Calculated properties

PBEsol predicts that Ga1 Pt1 Ti4 (space group I422, tetragonal) ((110) biaxial strain, ε = +0.8%) has a density of states within about 0.2 eV of the Fermi level of 1.291 states/eV per atom, an energy relative to the unstrained cell of 0.620 meV/atom and a mean in-plane stress, positive in tension of 0.849 GPa.
HSEsol predicts that Hf1 La2 Ni1 O6 (space group R3̄, rhombohedral) (remark: not the ground state) has a magnetic moment of 0.20 μB/atom.
r2SCAN+SOC predicts that In7 Pb5 (space group Pmm2, orthorhombic) has a volume of 28.6 Å³/atom.
r²SCAN gives LuScCu2O2Se2 (space group P4mm) (-4.5% uniaxial strain along [110], other dimensions held) a hole mass (harmonic mean over directions) of 0.583 m_e, a median energy of the optical transitions of 5.706 eV, an energy relative to the unstrained cell of 20.90 meV/atom and a uniaxial stress, positive in tension of -9.993 GPa.